First-principles data

According to optB86b-vdW on r2SCAN geometries, dissolved Rh in WC [P-6m2] (rich limits set by the pure elements or spontaneous vacancies, ignoring other compounds) (remark: the same calculation in r2SCAN missed its lab check; this route is in doubt) has an equilibrium activation energy for diffusion by the C vacancy mechanism, relative to its most stable site (W-rich limit) of 9.41 eV and a Q (V_C mechanism, equilibrium, C-rich, from the most stable site) of 10.89 eV.